compound, case, functional, remark, "activation enthalpy at 298 K (from separated reactants, singlet path) [kJ/mol]"
GeH₂F₂ + HF → GeHF₃ + H₂ (gas-phase protonolysis), -, r2SCAN-D4//ωB97X-D3(BJ), the same calculation in ωB97M-V missed its lab check on activation energies, 112.5
gas-phase reaction MoH2Cp2 + Si(NH2)4 → MoH2(NH2)Cp + Si(NH2)3(cyclo[CHCHCHCHCH]), second reactant: a molecular model of an amino group; surface modeled: silicon nitride, PBE0-D3(BJ)//ωB97X-D3(BJ), "not checked against measurements; the saddle lies below the separated products; another of the model's groups binds in the highest saddle, which may lie too low; a lower saddle may exist", 234.7